Computed values

crystal & system & theory & remark & result \\
\hline
CH₂CH(ads) → CH₂(ads) + CH(ads) on Rh(211) & - & optB88-vdW//rev-vdW-DF2 & the same calculation in rev-vdW-DF2 missed its lab check & Ea from the adsorbed reactant 1.10 eV \\
the reaction SiH2Br2* → SiH2Br* + Br* on Si-terminated tetragonal MoSi2(112) & - & rev-vdW-DF2 & this method missed its lab check & Ea from the adsorbed reactant 0.23 eV; transition-state energy relative to the gas-phase reactant -0.24 eV \\
loss of one N atom from adsorbed CH₂N to the Al/Ir-terminated IrAl(110) surface, leaving CH₂* and N* & - & r2SCAN+rVV10//rev-vdW-DF2 & the same calculation in rev-vdW-DF2 missed its lab check & Ea from the adsorbed reactant 2.21 eV \\
the reaction CH3C(O)2CHC(CH3)O* → acac* + O* on Ru(10-11) & acac: acetylacetonate & optB88-vdW//rev-vdW-DF2 & the same calculation in rev-vdW-DF2 missed its lab check & Ea from the adsorbed reactant 0.24 eV \\
N₂H₄(ads) → 2 NH₂(ads) on Mo(110) with 10.7 preadsorbed F atoms per nm² & A = 1.12 nm² & optB88-vdW//rev-vdW-DF2 & the same calculation in rev-vdW-DF2 missed its lab check on clean surfaces' barriers; the layer has a lower arrangement that the search missed & Ea from the adsorbed reactant 0.69 eV; Ea,rev (from separately adsorbed products) 2.77 eV; transition-state destabilization relative to the clean surface, both energies referenced to the gas (positive = less stable) -0.02 eV \\
breakdown of CH₂NH₂ already adsorbed on Al-terminated θ-CuAl₂(001) into co-products CH₂* and NH₂* & - & optB88-vdW//rev-vdW-DF2 & the same calculation in rev-vdW-DF2 missed its lab check & Ea from the adsorbed reactant 1.25 eV \\
SiF(ads) → F(ads) + Si(ads) on δ-Ni₂Si(100) (Ni-terminated, cell axes b < a < c) & - & optB88-vdW//rev-vdW-DF2 & the same calculation in rev-vdW-DF2 missed its lab check & Ea from the adsorbed reactant 1.04 eV \\
CH₃OH* → CH₂OH* + H* on the Si-terminated CoSi₂(111) surface & - & r2SCAN+rVV10//rev-vdW-DF2 & the same calculation in rev-vdW-DF2 missed its lab check & Ea from the adsorbed reactant 1.24 eV; transition-state energy relative to the gas-phase reactant 0.54 eV \\
the reaction Ta(HCl)(NH)Cl4* → Ta(NH)Cl4* + HCl* on N-terminated ε-TaN(10-11) & - & r2SCAN+rVV10//rev-vdW-DF2 & the same calculation in rev-vdW-DF2 missed its lab check; a lower path, on which other bonds change too, may exist; a reactant or product has no intact minimum; further bonds break past the saddle & Ea from the adsorbed reactant 0.62 eV \\
NbI₂* → NbI* + I* on the Si-terminated NbSi₂(101̄2) surface & - & optB88-vdW//rev-vdW-DF2 & the same calculation in rev-vdW-DF2 missed its lab check; the surface itself rearranges & Ea from the adsorbed reactant 0.37 eV \\
dissociation of adsorbed CH₄ into adsorbed CH₃ and H on Mo/N-terminated β-Mo₂N(001) & - & rev-vdW-DF2 & this method missed its lab check & Ea from the adsorbed reactant 0.75 eV; transition-state energy relative to the gas-phase reactant 0.54 eV \\
the reaction CF3C(O)2CHC(O)O* → CF3C(O)O* + CHC(O)O* on Cu(111) & - & rev-vdW-DF2 & this method missed its lab check & Ea from the adsorbed reactant 0.68 eV \\
SiClF₃* → SiF₃* + Cl* step on the Si-terminated PtSi(011) slab (axes b < a < c) & - & rev-vdW-DF2 & this method missed its lab check & Ea from the adsorbed reactant 0.53 eV; transition-state energy relative to the gas-phase reactant 0.27 eV \\
reaction SiBr2CH3* → CH3* + SiBr2* on Si/Ti-terminated C54-TiSi2(131) (axes a < b < c) & - & RPBE//rev-vdW-DF2 & only an estimate, as no saddle converged; a reactant or product has no intact minimum & Ea from the adsorbed reactant 1.41 eV \\
decomposition of adsorbed Al(Me-amd)(CH₃)₂ to surface-bound Al(Me-amd)(CH₃) and CH₃ fragments over Al/Co-terminated CoAl(110) & Me-amd: N,N'-dimethylacetamidinate & optB88-vdW//rev-vdW-DF2 & the same calculation in rev-vdW-DF2 missed its lab check; a bond is so stretched that an adsorbate may be little more than its pieces & Ea from the adsorbed reactant 0.24 eV \\
loss of one F atom from adsorbed AlClF₂ to the Al/Rh-terminated RhAl(110) surface, leaving AlClF* and F* & - & RPBE//rev-vdW-DF2 & - & Ea from the adsorbed reactant 0.50 eV; transition-state energy relative to the gas-phase reactant -0.69 eV \\
reaction Ti(N(CH3)2)2(C2H4)Cl* → Ti(N(CH3)2)2Cl* + C2H4* on Al-terminated Al3Ti(110) & - & r2SCAN+rVV10//rev-vdW-DF2 & the same calculation in rev-vdW-DF2 missed its lab check; DFT didn't follow the whole path & Ea from the adsorbed reactant 0.62 eV \\
Ir(CH₂CHCH)* → Ir* + CH₂CHCH* on the Si-terminated IrSi(011) surface (b < a < c) & - & optB88-vdW//rev-vdW-DF2 & the same calculation in rev-vdW-DF2 missed its lab check; the surface itself rearranges & Ea from the adsorbed reactant 1.00 eV \\
elementary step CH₃CCH* + * → CH₃CC* + H* on Co(0001) & - & rev-vdW-DF2 & this method missed its lab check & Ea from the adsorbed reactant 0.89 eV; transition-state energy relative to the gas-phase reactant -1.92 eV \\
surface reaction SiFI_ads → SiI_ads + F_ads on NiSi(010) terminated by both Ni and Si atoms (axis convention b < a < c) & - & rev-vdW-DF2 & this method missed its lab check; a much lower path may exist & Ea from the adsorbed reactant 1.17 eV \\
reaction H2* → 2 H* on Al/Sc-terminated Al3Sc(111) precovered with 10.3 H per nm² & A = 1.16 nm² & optB88-vdW//rev-vdW-DF2 & the same calculation in rev-vdW-DF2 missed its lab check on clean surfaces' barriers & Ea from the adsorbed reactant 0.75 eV; Ea,rev (from separately adsorbed products) 0.90 eV; transition-state energy relative to the gas-phase reactant 0.59 eV; transition-state destabilization relative to the clean surface, both energies referenced to the gas (positive = less stable) 0.36 eV \\
conversion of Ta((CH₃)₃CN) to Ta plus (CH₃)₃CN (all adsorbed) on a TaSi₂(101̄2) slab terminated by Si atoms & - & RPBE//rev-vdW-DF2 & - & Ea from the adsorbed reactant 1.09 eV \\
the reaction MoCl2* → MoCl* + Cl* on Si-terminated Mo3Si(110) & - & RPBE//rev-vdW-DF2 & - & Ea from the adsorbed reactant 0.15 eV \\
loss of one H atom from adsorbed AlH(CH₃) to the Al/Ni-terminated NiAl(110) surface, leaving Al(CH₃)* and H* & - & r2SCAN+rVV10//rev-vdW-DF2 & the same calculation in rev-vdW-DF2 missed its lab check & Ea from the adsorbed reactant 0.08 eV \\
dissociation of SiH₃OCH(CH₂N(CH₃)₂)(CH₃)* into SiH₂OCH(CH₂N(CH₃)₂)(CH₃)* and H* on Si-terminated NiSi₂(111) & - & rev-vdW-DF2 & this method missed its lab check; it probably has a faster way to split & Ea from the adsorbed reactant 0.78 eV; transition-state energy relative to the gas-phase reactant -0.12 eV \\
elementary step AlH(CH₃)₂I* → Al(CH₃)₂I* + H* on the Al-terminated (110) surface of γ-TiAl & - & rev-vdW-DF2 & this method missed its lab check; an adsorbate has partly split; a reactant or product has no intact minimum & Ea from the adsorbed reactant 0.01 eV \\